DFT results

- PbSnGe4 (space group Imm2): DFT (LDA) ΔHf 0.13 eV atom⁻¹
- SnHf2GeO8 (space group Cmmm): rSCAN ΔHf -2.88 eV atom⁻¹
- Zr2S4Br3Cl (space group P1): HSE06+D3(BJ) calculated lowest direct bandgap 2.348 eV, harmonic mean of the directional hole effective masses 1.536 m_0, Hill shear modulus 15.46 GPa, Young's modulus (Voigt–Reuss–Hill average) 38.75 GPa, ν (Hill average) 0.253
- β-zirconium monosilicide: HSE12s (remark: doubtful) mean magnitude of the group velocity on the Fermi surface 5.552 10⁵ m/s
- Rh3RuSr8 (space group Pm-3m): DFT-HSE06 ν (Hill average) 0.348, isotropic aggregate VP 3.166 km s⁻¹, vt (polycrystal) 1.530 km s⁻¹, Debye temperature derived from elastic moduli 160.4 K
- TlAgGeSe4 (space group I-4): DFT-PBEsol (remark: doubtful) orientation-averaged phonon thermal conductivity at room temperature 1.825 W/m-K, lattice contribution to the thermal conductivity normal to the c axis at room temperature 1.890 W/m-K, lattice thermal conductivity in the c direction at room temperature 1.695 W/m-K, average κL at room temperature (isotopically pure) 1.837 W/m-K
- NiSrSeO6 (space group P312), P = 4 GPa: SG4 (remark: doubtful) orientationally averaged electronic relative permittivity εr,∞ 5.848, orientationally averaged refractive index in the long-wavelength limit 2.418
- In3PdCu2Y3 (space group P-62m): TM (remark: doubtful) mixing enthalpy with respect to P-62m YCuIn and P-62m YPdIn 14.94 meV atom⁻¹
- AlCa3AsO3 (space group P63/mmc): DFT (LDA) ΔHf -2.44 eV atom⁻¹
- In3MgBa (space group I-4m2), -0.5% isotropic strain within the (001) plane: DFT-r2SCAN lowest zone-center optical phonon frequency (negative if imaginary) 50.23 cm-1
- Na3AgI3Br (space group Pm-3m): vdW-DF-cx bulk modulus K 23 GPa
- In4AuAg (space group P4/mmm), with the lattice vectors of NiAuIn4: DFT-r2SCAN ρ0 × λ (∥ c) 10.16 10⁻¹⁶ Ω m²